First-principles data

bare Cu(111) versus amorphous SiO2 with 4.1 OH per nm², initial uptake of HfCl4 after the inhibitor benzotriazole (100 Pa; a layer with a one-molecule gap in each cell wherever it stays), precursor at 10 Pa | transition-state theory on optB88-vdW//r²SCAN+rVV10 (no better than guessing on published processes) (remark: r2SCAN+rVV10 missed its lab check on sticking probabilities; first steps on ideal surfaces, not a film's selectivity; one patch of a glass that a learned potential made; the limits are for a further step that takes 1 s or no time; the slab has a lower form; this approach missed its lab check on selectivity; uptake on Cu(111) may be too high; uptake on SiO2 may be too low) | lower bound on log10(r_uptake on Cu(111) / r_uptake on SiO2) at 150 °C: -14.0 | lower bound on log10(r_uptake on Cu(111) / r_uptake on SiO2) at 250 °C: -14.4 | lower bound on log10(r_uptake on Cu(111) / r_uptake on SiO2) at 350 °C: -12.1 | orders of magnitude by which uptake on Cu(111) is faster than on SiO2 at 150 °C, upper limit: 0.0 | orders of magnitude by which uptake on Cu(111) is faster than on SiO2 at 250 °C, upper limit: -3.3 | orders of magnitude by which uptake on Cu(111) is faster than on SiO2 at 350 °C, upper limit: -2.7